Compound	System	Functional	Remark	Result
adsorbed CH2C(O)CHC(CH)O on Rh(100)	-	r2SCAN+rVV10//rev-vdW-DF2	the same calculation in rev-vdW-DF2 missed its lab check	E_f [CH4(g)/H2O(g)/H2(g) reference] 5.00 eV
Al(CH3)F adspecies on the Al termination of NiAl(100)	-	r2SCAN+rVV10//rev-vdW-DF2	the same calculation in rev-vdW-DF2 missed its lab check	formation energy taking Al(s), CH4(g), HF(g) and H2(g) as the reference states -2.43 eV
CF2C(O)CC(CF3)O adsorbed on Al/Cu-terminated θ-CuAl2(101)	-	rev-vdW-DF2	this method missed its lab check	formation energy relative to H2O(g), CH4(g), HF(g) and H2(g) 8.36 eV
C* on F-precovered, Si-terminated tetragonal WSi2(112) (4.8 F/nm²)	1.24 nm² cell	RPBE//rev-vdW-DF2	the same calculation in rev-vdW-DF2 missed its lab check on clean surfaces; the surface itself rearranges	formation energy relative to CH4(g) and H2(g) 2.68 eV; weakening of adsorption relative to the clean surface (positive if weaker) 0.22 eV